Simulation summary

We ran PET-MAD-S 1.6+D3(BJ) (machine-learned potential) on AgBiO2 (R-3m) (+1% biaxial strain in the (0001) plane) and found that its E(ε) − E(0) is 1.345 meV/atom and its mean biaxial stress (tension positive) is 1.175 GPa.

When Hg2SeTe (R3m) (-2% uniaxial strain along [0001]) is calculated with Stillinger-Weber (force field), the E(ε) − E(0) is 1.993 meV/atom and the tension-positive uniaxial stress is -1.010 GPa.

When Ag$_{6}$MgCl$_{8}$ (Fm$\bar{3}$m) ((110) plane strained biaxially by -0.8%) is calculated with PET-OMAD-S (machine-learned potential), the E(ε) − E(0) is 0.353 meV/atom and the mean biaxial stress (tension positive) is -0.348 GPa.

When Ni$_{3}$Co$_{3}$Fe$_{2}$ (P$\bar{4}$m2) ((001) plane strained biaxially by -1.6%) is calculated with MACE-MPA-0 (machine-learned potential), the E(ε) − E(0) is 3.812 meV/atom and the mean biaxial stress (tension positive) is -3.614 GPa.

When W$_{3}$Ti (P2/m) (-0.75% strain applied along the [001] axis) is calculated with PET-MAD-S 1.6 (machine-learned potential), the E(ε) − E(0) is 0.704 meV/atom and the tension-positive uniaxial stress is -1.861 GPa.

We ran PBE+D3(BJ) on Sn$_{3}$HfSe$_{8}$ (P$\bar{3}$m1) ((0001) plane strained biaxially by -2.4%) and found that its E(ε) − E(0) is 10.92 meV/atom and its mean biaxial stress (tension positive) is -2.978 GPa.

We ran rigid-ion Morse (force field) on TiZrSr$_{2}$O$_{6}$ (I4/m) ((001) plane strained biaxially by +1.5%) and found that its E(ε) − E(0) is 4.685 meV/atom and its mean biaxial stress (tension positive) is 3.747 GPa.

We ran DFT-PBE on TiZrBa$_{2}$O$_{6}$ (Fm$\bar{3}$m) ((110) plane strained biaxially by -1.6%) and found that its E(ε) − E(0) is 7.578 meV/atom and its mean biaxial stress (tension positive) is -5.517 GPa.

When Sn$_{3}$MoS$_{8}$ (R$\bar{3}$m) ((0001) plane strained biaxially by +2.4%) is calculated with PET-MAD-S 1.6 (machine-learned potential), the E(ε) − E(0) is 6.505 meV/atom and the mean biaxial stress (tension positive) is 1.763 GPa.

We ran SevenNet-0 (machine-learned potential) on orthorhombic ZnSiN$_{2}$ (applied [010]–[001] shear of +6.75%) and found that its E(ε) − E(0) is 15.31 meV/atom and its shear stress σ$_{s}$ is 6.862 GPa.

When Ti$_{2}$SrBaO$_{6}$ (Fm$\bar{3}$m) (-0.75% strain applied along the [111] axis) is calculated with DFT-PBEsol, the E(ε) − E(0) is 0.666 meV/atom and the tension-positive uniaxial stress is -2.245 GPa.

We ran rigid-ion Morse (force field) on Ti$_{2}$CaSrO$_{6}$ (I$\bar{4}$2m) (+1% strain applied along the [110] axis) and found that its E(ε) − E(0) is 0.662 meV/atom and its tension-positive uniaxial stress is 1.783 GPa.

We ran PET-MAD-S 1.6 (machine-learned potential) on cubic SnRb$_{2}$I$_{6}$ (under biaxial strain of +2.4% in the (001) plane, other dimensions fixed) and found that its E(ε) − E(0) is 3.259 meV/atom and its mean biaxial stress (tension positive) is 0.469 GPa.

We ran DFT-PBEsol on a sheet of HfZrO4 (+2% uniaxial strain in its plane, at right angles to a shortest lattice vector) and found that its E(ε) − E(0) is 5.623 meV/atom and its uniaxial stress (tension positive) is 3.110 N/m.

We ran PBE+D3(BJ) on rhombohedral SbI$_{3}$ (R$\bar{3}$) (under biaxial strain of +3% in the (0001) plane, other dimensions fixed) and found that its E(ε) − E(0) is 6.755 meV/atom and its mean biaxial stress (tension positive) is 0.826 GPa.

We ran MACE-MPA-0 (machine-learned potential) on Nb6AsP5 (Imm2) (+1.6% uniaxial strain along [010]) and found that its E(ε) − E(0) is 3.319 meV/atom and its tension-positive uniaxial stress is 4.146 GPa.

When Fe$_{2}$Mn (P$\bar{3}$m1) ((0001) plane strained biaxially by -3%) is calculated with DFT-PBEsol (remark: doubtful), the E(ε) − E(0) is 33.84 meV/atom.

We ran PBE+D3(BJ) on Bi$_{8}$Te$_{9}$ (R$\bar{3}$m) (under biaxial strain of +2.25% in the (0001) plane, other dimensions fixed) and found that its E(ε) − E(0) is 9.596 meV/atom and its mean biaxial stress (tension positive) is 1.935 GPa.

When Te$_{2}$V$_{2}$O$_{9}$ (Fdd2) ((001) plane strained biaxially by -1%) is calculated with DFT-PBE, the E(ε) − E(0) is 0.700 meV/atom and the mean biaxial stress (tension positive) is -0.544 GPa.

When Sn7Si (P3m1) (+1.5% biaxial strain in the (10-10) plane, other dimensions held) is calculated with GFN1-xTB (tight binding), the E(ε) − E(0) is 5.730 meV/atom and the mean biaxial stress (tension positive) is 1.842 GPa.

When TiKS$_{2}$ (R$\bar{3}$m) ((11$\bar{2}$0) plane strained biaxially by +3%) is calculated with MACE-MPA-0 (machine-learned potential), the E(ε) − E(0) is 12.42 meV/atom and the mean biaxial stress (tension positive) is 3.003 GPa.

When trigonal Ti$_{2}$C (R$\bar{3}$m) (under biaxial strain of -1.5% in the (10$\bar{1}$0) plane, other dimensions fixed) is calculated with GFN1-xTB (tight binding), the E(ε) − E(0) is 8.060 meV/atom and the mean biaxial stress (tension positive) is -7.706 GPa.

When Nb3V3S8 (Pm) (-1.2% biaxial strain in the (100) plane) is calculated with MACE-MPA-0 (machine-learned potential), the E(ε) − E(0) is 2.702 meV/atom and the mean biaxial stress (tension positive) is -2.029 GPa.

We ran DFT-PBEsol on ScYSi$_{2}$O$_{7}$ (C2) (+2% strain applied along the [100] axis) and found that its E(ε) − E(0) is 3.220 meV/atom and its tension-positive uniaxial stress is 4.407 GPa.

We ran DFT (LDA) on MgS (P6$_{3}$mc) ((0001) plane strained biaxially by -2%) and found that its E(ε) − E(0) is 5.490 meV/atom and its mean biaxial stress (tension positive) is -1.997 GPa.

When Zr$_{2}$SrBaO$_{6}$ (Amm2) (-1.5% strain applied along the [010] axis) is calculated with rigid-ion Morse (force field) (remark: doubtful), the E(ε) − E(0) is 2.380 meV/atom and the tension-positive uniaxial stress is -3.493 GPa.

We ran DFT-PBEsol on Cd₂Hg₂SeSTe₂ (Pmm2) ((010) biaxial strain, ε = -2.25%) and found that its E(ε) − E(0) is 7.343 meV/atom and its mean biaxial stress (tension positive) is -1.654 GPa.

When TiPtSi (Pnma) (+1.2% biaxial strain in the (100) plane) is calculated with DFT-r2SCAN, the E(ε) − E(0) is 4.488 meV/atom and the mean biaxial stress (tension positive) is 4.191 GPa.

When Ir5Sn7 (I4mm) (+3% uniaxial strain along [001]) is calculated with DFT-PBE, the E(ε) − E(0) is 9.371 meV/atom and the tension-positive uniaxial stress is 5.038 GPa.

We ran CHGNet 0.3.0 (machine-learned potential) on hexagonal close-packed Tm (under biaxial strain of +3% in the (0001) plane, other dimensions fixed) and found that its E(ε) − E(0) is 16.68 meV/atom and its mean biaxial stress (tension positive) is 2.787 GPa.

When zincblende GaN ((001) plane strained biaxially by +2.4%) is calculated with PBE+D3(BJ)-ATM, the E(ε) − E(0) is 9.850 meV/atom and the mean biaxial stress (tension positive) is 5.547 GPa.

We ran DFT-PBEsol on GaAlAsSb (R3m) (-3% biaxial strain in the (0001) plane) and found that its E(ε) − E(0) is 21.27 meV/atom and its mean biaxial stress (tension positive) is -4.544 GPa.